Computed values

## Hf4TaNbSe6Te6 (P1)
vdW-DF results
average DOS within approximately ±0.4 eV of the Fermi level: 0.442 states/eV per atom

## KGeO2H (Cmcm)
TASK results
remark: doubtful
harmonic average of the effective mass of holes over crystal directions: 2.088 m₀